First-principles data

When Ge2IBr3 (space group C2/m, monoclinic) is calculated with HSE06, the calculated single-layer band gap is 2.94 eV.
When PbIn2F4 (space group I4/mmm) is calculated with HSE06, the calculated single-layer band gap is 3.38 eV.